{"formula": "Si3As2", "sg": "P63/mmc", "xc": "r2SCAN meta-GGA", "mass per unit volume [g/cm3]": 2.10, "E_hull (compound itself excluded from the hull) [meV/atom]": 29, "E_coh per atom [eV per atom]": 4.01}
{"formula": "SrScO2", "sg": "Fd-3m", "xc": "r2SCAN meta-GGA", "mass per unit volume [g/cm3]": 5.08, "E_hull (compound itself excluded from the hull) [meV/atom]": 212, "E_coh per atom [eV per atom]": 5.86, "total DOS at the Fermi energy [per eV per atom]": 0.30}